According to r²SCAN+rVV10, CaNaAs (space group Pnma) has an elastic shear modulus of 15 GPa and a Young's modulus of elasticity of 37 GPa. At the r²SCAN+rVV10 level, HgAu2O2 (space group P41212) shows an elastic shear modulus of 16 GPa and a Young's modulus of elasticity of 46 GPa.